DFT results

| compound | space group | functional | result |
|---|---|---|---|
| SrSn2Br6·5H2O | C2/c | r2SCAN+rVV10 shifted to the HSE06 gap | refractive index at 589 nm (along b) 2.03; refractive index at 589 nm (at 22° from c) 2.03; refractive index at 589 nm (at 43° from a) 2.08 |
| Sr3ReH7 | P63/mmc | r2SCAN shifted to the HSE06 gap | refractive index at 589 nm (across c) 2.31; refractive index at 589 nm (along c) 2.26 |
| rubidium calcium neptunium bromide RbCa2NpBr8 | P2/m, monoclinic | r2SCAN+rVV10 shifted to the HSE06 gap | refractive index at 589 nm (at 19° from c) 1.73; refractive index at 589 nm (along b) 1.75; refractive index at 589 nm (at 19° from a) 1.77 |
| C15H12CoN6O3 | P-1, triclinic | r2SCAN+rVV10 shifted to the HSE06 gap | refractive index at 589 nm (at 40° from a) 1.48; refractive index at 589 nm (at 15° from c) 1.87; refractive index at 589 nm (at 44° from b) 1.91 |
| LaAgGe2S6 | C2/c, monoclinic | r2SCAN shifted to the HSE06 gap | refractive index at 589 nm (along b) 2.64; refractive index at 589 nm (at 35° from a) 2.65; refractive index at 589 nm (at 14° from c) 2.74 |
| manganese indium zirconium selenide MnIn2Zr2Se6 | C2/m, monoclinic | r2SCAN+rVV10 shifted to the HSE06 gap | refractive index at 589 nm (nearly perpendicular to the ab plane) 3.29; refractive index at 589 nm (at 6° from b) 3.43; refractive index at 589 nm (at 6° from a) 3.65 |
| francium lithium chloride FrLi3Cl4 | Cmcm, orthorhombic | r2SCAN shifted to the HSE06 gap | refractive index at 589 nm (along a) 1.70; refractive index at 589 nm (along b) 1.69; refractive index at 589 nm (along c) 1.70 |
| CsU(AsO4)2 | P-3m1, trigonal | r2SCAN+U shifted to the HSE06 gap | refractive index at 589 nm (across c) 1.70; refractive index at 589 nm (along c) 1.75 |